Computed values

[HSE06] triclinic GaAlBe2Si2As6 (P1, #1): mean electron mass = 0.38 m_e
[LDA] rhombohedral AsCl3 (R-3, #148) (remark: without LO-TO splitting): top optical phonon = 324 cm-1
[PBEsol] trigonal NiPt2Ti3Si3 (P3m1, #156): calculated smallest direct gap = 1.285 eV
[PET-OMat-S (machine-learned potential)] cubic CoFe4Nb (F-43m, #216): energy of formation = -0.05 eV/atom